Crystal & Space group & Method & Remark & Volume [Å³/atom] \\
\hline
Rb$_3$K$_3$Cd$_6$As$_5$P & P31m, trigonal & DFT-PBEsol & - & 29.9 \\
CsRbBr$_2$F$_2$ & Cmcm, orthorhombic & DFT-r2SCAN & - & 29.0 \\
BaPtZn3 & Cmc21 & DFT-r2SCAN & - & 21.9 \\
TiNbMoAl$_2$ & P$\bar{1}$, triclinic & PET-OMAD-S (machine-learned potential) & - & 15.8 \\
MgGa$_5$O$_8$ & F$\bar{4}$3m, cubic & DFT-r2SCAN & - & 10.7 \\
Ni2Cu3Al5 & Cm & DFT-PBEsol & - & 13.1 \\
Mn$_7$FePd$_6$Ni$_2$ & C2, monoclinic & DFT-PBEsol & not the ground state & 13.6 \\
Ba$_2$Ag$_3$HgGa$_6$ & P$\bar{6}$m2, hexagonal & DFT-PBEsol & - & 21.3 \\
Cs3KAg2As2 & Pm & DFT-HSE06 & - & 36.2 \\
Ca4Ag2Ga & R-3m & DFT-PBEsol & - & 27.1 \\
Ti$_6$MoCo$_5$ & Cmmm, orthorhombic & DFT-PBEsol & - & 13.0 \\
NaSi$_3$Ge$_3$ & Cmc2$_1$, orthorhombic & DFT-HSE06 & - & 20.3 \\